Simulation summary

[rev-vdW-DF2//r2SCAN+rVV10] bare (0001) surface of α-Al2O3, reaction AlCl3(NMe3)* + NMe3(g) → AlCl3(NMe3)2* at a top Al atom (originally bonded to 3 O), surface area of 1.37 nm² per cell (remark: not checked against measurements; a state may be metastable): reaction energy of the ligand's uptake = -0.21 eV
[HSE06] O vacancy near the amorphous SiO2/β-Ga2O3(-201) interface, site with 4 Ga nearest neighbours, 3.0 Å into β-Ga2O3 from interface 2 (remark: one site in one model): net spin moment (charge state +1) = 1 μB, shortest distance across the vacancy, Ga-Ga (charge state +1) = 2.77 Å, largest Hirshfeld spin of one atom, on Ga (charge state +1) = 0.24 μB
[PBEsol ΔSCF on r2SCAN+rVV10 geometries] fluorine-passivated Si(100)-2×1 surface with a single F on every dimer atom, N atom (in C8H24N4Zr; bonded to 2 C and Zr; one of 2 alike) of reacted Zr(NMe2)4 (split into C4H12F2N2Zr (with F2 from the slab, with no bond to the surface) and 2 × C2H6N (on Si)), adsorbate coverage of 0.85 per nm² (remark: not checked against measurements; other products may be lower): core-level N 1s binding-energy shift (relative to N bonded to 2 C and Zr in gaseous Zr(NMe2)4) = 0.29 eV
[rev-vdW-DF2//r2SCAN+rVV10] Y2O3 (bixbyite), (111) surface, no adsorbates, reaction YCl3(CH3CN)* + CH3CN(g) → YCl3(CH3CN)2* at a top Y atom (originally bonded to 5 O), surface area of 1.94 nm² per cell (remark: not checked against measurements; a state may be metastable): reaction energy of the ligand's uptake = -0.32 eV
[r2SCAN ΔSCF on r2SCAN+rVV10 geometries] amorphous SiO2 with 4.1 Si-CH3 groups/nm², C atom (in C5H2F6O2; bonded to 3 F and C; one of 2 alike) of reacted hexafluoroacetylacetone (enol) (turned into C6H5F6O2 (with CH3 from the slab, on Si)), adsorbate coverage of 0.69 per nm² (remark: not checked against measurements; one small patch, and a learned potential made the glass; other products may be lower): core-level C 1s binding-energy shift (relative to C bonded to 3 F and C in gaseous Hhfac, a mean over 2 such atoms) = -1.53 eV, initial-state part of the C 1s shift (relative to C bonded to 3 F and C in gaseous Hhfac, a mean over 2 such atoms) = -0.77 eV, final-state (screening) part of the C 1s shift (relative to C bonded to 3 F and C in gaseous Hhfac, a mean over 2 such atoms) = -0.76 eV
[CCSD(T)//ωB97X-D3(BJ)] the gas-phase oxidative addition MoHCp(CO)2 + H2 → MoH3Cp(CO)2 (remark: the same calculation in ωB97M-V missed its lab check on activation energies; its basis overbinds saddles with such heavy atoms, so the barrier is probably too low): transition-state enthalpy at 298 K (relative to the separated reactants, singlet path, step 2 of 2) = -118.1 kJ/mol
[HSE06] orthorhombic HfO2 (Pca21, No. 29), Si_Hf-Sc_Hf complex, charge 0, spin 1/2, about C1 symmetry, nucleus: Hf with 7 O at 2.01 to 2.65 Å, 2.65 Å from the atom with the most spin, mean of 2 alike (remark: a lower, rearranged state exists; the electron may be partly the host's own): net spin on the atom (in its Voronoi cell) = -0.002 electrons, net d spin on the atom (in its PAW sphere) = -0.002 electrons
[RPBE//rev-vdW-DF2] RuH2(PF3)4 adsorbed on Al-terminated RuAl(100) precovered with 14.9 Al per nm², 1.61 nm² cell (remark: the same calculation in rev-vdW-DF2 missed its lab check on clean surfaces; the layer is metastable): adsorption energy (negative if bound) = 0.44 eV
[HSE06//r2SCAN+rVV10] GaN (10-10) surface, bare before adsorption, with 12.2 × 10¹⁴ Cl atoms/cm² adsorbed, reaction 1/2 Cl2(g) → Cl(surface), surface area of 0.99 nm² per cell (remark: not checked against measurements; a rebuilt layer, which a real surface needn't reach): mean reaction energy (from zero up to this coverage) = -1.22 eV, mean reaction energy (from 8.1 per nm² up to this coverage) = -0.80 eV
[RPBE on r2SCAN geometries] cubic NiSi2 (Fm-3m, No. 225), Ir_Si, chemical potentials bounded by the elemental phases or spontaneous vacancy formation, competing compounds not considered (remark: not checked against measurements; may not be converged with the cell's size): solution energy (Ni-rich, Ir from bulk Ir) = -0.90 eV, solution energy (Si-rich, Ir from bulk Ir) = -0.43 eV
[harmonic transition-state theory on optB88-vdW//rev-vdW-DF2] elementary step Rh(CH2CHCH2)(CO)2* → Rh(CO)2* + CH2CHCH2* over Rh(111) in the presence of 6.0 preadsorbed NH species per nm², in-plane cell area 1.01 nm² (remark: the same calculation in rev-vdW-DF2 missed its lab check on clean surfaces' barriers; the layer rearranges into a higher form than its reference, and a lower one may exist; the barrier may be too high, as the path starts above the reactants' lowest state; DFT didn't follow the whole path; may be too fast, as any rise to the separated fragments isn't counted): log10 of the forward rate constant in s⁻¹ (200 °C) = -1.6, log10 of the forward rate constant in s⁻¹ (300 °C) = 0.8, log10 of the forward rate constant in s⁻¹ (400 °C) = 2.5
[r2SCAN] tetragonal MoSi2 (I4/mmm, No. 139), Mn_i: Bader charge of Mn = -1.17 e, magnetic moment of Mn = 1.89 μB, relaxation volume = 20.4 Å³, shortest Mn-Si distance = 2.10 Å, shortest Mn-Mo distance = 2.49 Å
[G0W0@ωB97X-D3(BJ)//ωB97X-D3(BJ)] gaseous ZnCl2(SMe2), name: dichloro(dimethyl sulfide)zinc (remark: not checked against measurements): binding energy of occupied level 2 (counted from the highest, with levels of like energy grouped) = 10.8 eV, binding energy of occupied level 3 (counted from the highest, with levels of like energy grouped) = 11.3 eV, binding energy of occupied level 4 (counted from the highest, with levels of like energy grouped) = 11.8 eV, binding energy of occupied level 5 (counted from the highest, with levels of like energy grouped) = 12.5 eV, binding energy of occupied level 6 (counted from the highest, with levels of like energy grouped) = 13.5 eV, binding energy of occupied level 7 (counted from the highest, with levels of like energy grouped) = 14.1 eV
[BEEF-vdW on rev-vdW-DF2 geometries] pristine (10-10) facet of Ru, ordered monolayer of the amine C6H7N (R-NH2 → RNH2*, R = phenyl) (remark: this kind of calculation missed its lab check; at one density or more, a ring has leant over, and binds through its carbons): packing density with the lowest energy per molecule (out of 3.49 and 4.36) = 4.36 molecules/nm²
[HSE06] baddeleyite (ZrO2), V_O-Ca_Zr complex, charge -1, spin 1/2, on the O site with 3 Zr at a mean 2.09 Å, about C1 symmetry, nucleus: O with 3 Zr at 2.09 to 2.26 Å and 1 Ca at 2.34 Å, 4.54 Å from the atom with the most spin: principal ¹⁷O hyperfine value (smallest in size) = -1.30 MHz, principal ¹⁷O hyperfine value (middle in size) = -1.62 MHz, principal ¹⁷O hyperfine value (largest in size) = -10.4 MHz, core-polarization part of the isotropic ¹⁷O hyperfine coupling = 1.80 MHz
[spin-polarized r2SCAN+rVV10 on geometries relaxed without spin] RuAl/Al0.67Sc0.33N/RuAl stack in short circuit ((0001)-oriented wurtzite film, Ru-terminated (001) electrodes), 8 cation planes thick, ordered alloy with zigzag chains of the rarer cation, CsCl-type RuAl strained to fit the film, abrupt single-domain model, polarized from bottom to top, with one N moved from the film's outermost layer into the electrode at the top interface, one per 83 Å², neutral cell (remark: not checked against measurements; the electrode is strained by up to 5.5%): energy to move that N into the electrode = 3.12 eV
[r2SCAN+rVV10] bare bixbyite In2O3(111), N atom (bonded to 2 O of the surface) of reacted NF3 (split into NO (with O from the slab, on O) and 3 × F (on In)), coverage 0.56 per nm² (remark: other products may be lower): shortest bond length N-O (to the surface) = 1.17 Å, longest bond length N-O (to the surface) = 1.43 Å, height above the adsorbate-free surface's top heavy atom = 1.3 Å
[PW6B95-D3(BJ)//ωB97X-D3(BJ)] gas-phase adduct of W(CO)5 with HF preceding oxidative addition to form WHF(CO)5, in the singlet electronic state (remark: not checked against measurements): enthalpy at 298 K relative to the separated reactants = -42.7 kJ/mol
[PBEsol ΔSCF on r2SCAN+rVV10 geometries] clean TiN(100) surface, W atom (bonded to 5 Cl, and to N of the surface) of intact adsorbed WCl5, adsorbate coverage of 0.86 per nm² (remark: not checked against measurements; about the mean of a spin-split line; less sure for a transition metal in a compound): core-level W 4f7/2 binding-energy shift (relative to W bonded to 6 F in gaseous WF6, after adding the adsorbate-free surface's work function) = -10.26 eV
[r2SCAN] a-InGaZnO (In:Ga:Zn = 1:1:2), Ga atom (with a share of the trapped electrons; neighbours O at 1.94, 1.98 and 2.00 Å; nearest metal Zn at 2.49 Å; 4.29 Å from the defect) at interstitial H (charge -1; as a hydroxyl; nearest metals Zn at 2.4 Å, Zn at 2.5 Å, Zn at 2.6 Å, Zn at 2.7 Å and In at 2.8 Å) (remark: such values missed their lab check; a learned potential made the glass; it may ionize in a larger cell; metals trap two of the electrons, and in HSE06 such forms are almost never as stable as charge +1): quadrupole coupling C_Q of ⁷¹Ga = -23.4 MHz, field-gradient asymmetry η = 0.07
[PBEsol on r2SCAN geometries] orthorhombic TiSi (Pnma, No. 62), Sn_Si (remark: not checked against measurements): solution energy (against bulk Sn and bulk Si) = 2.00 eV
[r2SCAN-D4//rev-vdW-DF2] solid Mn(C3HF4)(CO)5 (C3HF4 has SMILES FC(F)=[C-]C(F)F), molecular solid, P21/c, 4 f.u. per primitive cell (remark: the same calculation in rev-vdW-DF2 missed its lab check on differences between like compounds): static sublimation energy (no vibrations) = 85.9 kJ/mol, sublimation enthalpy at 298 K = 80.8 kJ/mol, D4 dispersion part of the static sublimation energy = 47.9 kJ/mol
[LAK on r2SCAN geometries] amorphous indium gallium oxide with an atomic In:Ga ratio of 2:1, O atom (bonded to 2 In and 2 Ga at 1.90 to 2.33 Å), defect-free quenched configuration #8 (remark: such values missed their lab check; a learned potential made the glass): quadrupole coupling C_Q of ¹⁷O = -1.80 MHz
[r2SCAN] orthorhombic ordered Mg0.5Zn0.5O (Pmc21, No. 26), Ir_Mg, chemically ordered alloy: Bader charge of the Ir atom (defect charge +3) = 1.88 e, Bader charge of the Ir atom (defect charge +2) = 1.58 e, Bader charge of the Ir atom (defect charge +1) = 1.24 e, Bader charge of the Ir atom (defect charge 0) = 0.82 e
[binary-encounter-Bethe (BEB) theory on G0W0 levels//ωB97X-D3(BJ)] gaseous NbF5(NMe3), name: pentafluoro(trimethylamine)niobium (remark: not checked against measurements): peak total electron-impact ionization cross section = 20.1 Å², electron energy at the peak of the ionization cross section = 98 eV
[r2SCAN] sphalerite (ZnS), V_Zn-V_S complex, defect charge of -2 (remark: such values missed their lab check, which had only other elements): initial-state Zn 2p binding-energy shift from the perfect crystal (mean over 3 atoms 2.5 Å from the defect's centre) = -0.55 eV, initial-state S 2p binding-energy shift from the perfect crystal (mean over 3 atoms 2.8 Å from the defect's centre) = -1.61 eV, initial-state S 2p binding-energy shift from the perfect crystal (mean over 6 atoms 3.8 Å from the defect's centre) = -0.72 eV, initial-state Zn 2p binding-energy shift from the perfect crystal (mean over 6 atoms 3.9 Å from the defect's centre) = -0.91 eV
[rev-vdW-DF2] pristine Mo(110) slab, band of the up-and-down vibration of H bonded to three Mo (mixed with the in-plane vibration of H bonded to three Mo; one mode per cell) at the reacting site before the step NMe2* + H* → HNMe2 (earlier: HNMe2 dissociates at a bond to H), in-plane cell area of 1.1 nm² (remark: such values missed their lab check in r2SCAN+rVV10): harmonic wavenumber = 1184 cm-1
[HSE06] H_i near the interfaces of HfO2 with a SiO2 interlayer on Si(001), SiO2/Si(001) interface 1 (upper Si face), 1.3 Å into the a-SiO2, bound to 1 Si in the +1 charge state and 1 Si in the -1 state (remark: one site in one model; a metastable level; its rebonding leaves an atom further out short of a bond; this method missed its lab check): transition level above valence band of Si (0/-1) = 0.09 eV, transition level below conduction band of Si (0/-1) = 1.03 eV, transition level above valence band of amorphous SiO2 (0/-1) = 3.96 eV, transition level below conduction band of amorphous SiO2 (0/-1) = 3.52 eV, transition level above valence band of amorphous HfO2 (0/-1) = 3.29 eV, transition level below conduction band of amorphous HfO2 (0/-1) = 2.27 eV
[r2SCAN ΔSCF on r2SCAN+rVV10 geometries] Ir(111), with a quarter layer of O in fcc hollows (2×2), Cl atom (in Cl3OW; bonded to W, and to Ir of the surface; one of 3 alike) of reacted WOCl4 (split into Cl3OW (on Ir and O) and Cl (on Ir)), coverage 0.98 per nm² (remark: not checked against measurements; other products may be lower): core-level Cl 2p3/2 binding-energy shift (relative to Cl bonded to W in gaseous WOCl4, after adding the adsorbate-free surface's work function) = -1.60 eV, initial-state part of the Cl 2p3/2 shift (relative to Cl bonded to W in gaseous WOCl4, after adding the adsorbate-free surface's work function) = 0.86 eV, final-state (screening) part of the Cl 2p3/2 shift (relative to Cl bonded to W in gaseous WOCl4, after adding the adsorbate-free surface's work function) = -2.46 eV
[r2SCAN+rVV10] aluminum- and hydrogen-doped tetragonal ZrO2 (space group P42/nmc) with Al on 6.25% of the cation sites and H on 3.12% of the anion sites, no applied stress, one SQS realization with cell contents Zr30Al2O62H2: mean Bader charge of Al = 2.59 e, mean Bader charge of Zr = 2.69 e, mean Bader charge of O = -1.36 e, mean Bader charge of H = -0.61 e
[harmonic transition-state theory on r2SCAN+rVV10//rev-vdW-DF2] reaction Ti(N(CH3)2)3(Cp)* → Ti(CH3NCH2)(N(CH3)2)2(Cp)* + H* on Si/Ti-terminated C54-TiSi2(131) (axes a < b < c) (remark: the same calculation in rev-vdW-DF2 missed its lab check on barriers; the barrier may be too low, as DFT didn't follow the whole path): log10 of the reaction probability per collision from the gas (300 °C) = 0.0
[HISS] Ge dangling bond back-bonded to three Ge atoms near the GeO2/Ge(111) interface, d = 0.8 Å into Ge from interface 2, εF at EV of Ge, vs. H2 molecules (remark: one site in one model; not checked against measurements): formation energy from the H-passivated site (charge +1) = 1.02 eV, formation energy from the H-passivated site (charge 0) = 0.92 eV, formation energy from the H-passivated site (charge -1) = 1.37 eV